Computed values

Formula	Symmetry	Case	Functional	Seebeck coefficient at 300 K (doping 1e+18 per cm³) [μV/K]	Seebeck coefficient at 300 K (doping 1e+19 per cm³) [μV/K]	Seebeck coefficient at 300 K (doping 1e+20 per cm³) [μV/K]	Seebeck coefficient at 300 K (doping 1e+21 per cm³) [μV/K]
ErSCl	Pmmn	holes in the valence band	HSE06	564	368	183	47